| crystal | symmetry | system | method | average volume per atom [A^3/atom] |
|---|---|---|---|---|
| Ge3Si3N8 | Pm | +1% biaxial strain in the (100) plane | GGA-PBE | 11.9 |
| CoNi3Si8 | Cmmm, no. 65 | - | PET-MAD-S 1.6 (machine-learned potential) | 12.7 |